DFT results

crystal  system  functional  remark  ⁶⁷Zn quadrupole coupling C_Q (eQV_zz/h) [MHz]
amorphous InGaZnO4  Zn atom (bonded to 4 O; 3.88 Å from the defect) (the lower in coupling of 2 such) at an O vacancy holding one H (charge -1; as H on metal; the missing O was bonded to 1 In and 3 Ga; nearest metals Ga at 2.0 Å, Ga at 2.2 Å, Ga at 2.5 Å, In at 2.5 Å and In at 2.9 Å)  HSE06 on r²SCAN geometries  such values missed their lab check; a learned potential made the glass; metals trap two of the electrons, and in HSE06 such forms are almost never as stable as charge +1  -11.1